Simulation summary

| Crystal | Symmetry | System | experimental value | Functional | Result |
|---|---|---|---|---|---|
| NiPtGe₂ | Pmn2₁, orthorhombic | (100) surface, film 5.4 angstroms in thickness | - | vdW-DF-cx | electronic DOS in a window of about ±0.4 eV centered on the Fermi energy 0.526 states/eV per atom |
| wurtzite InN | P63mc | - | band gap 0.7 eV (approximate) | PBE0 | calculated largest spacing between adjacent energy levels near the Fermi level 1.325 eV; calculated gap between the highest occupied and lowest unoccupied levels 1.325 eV |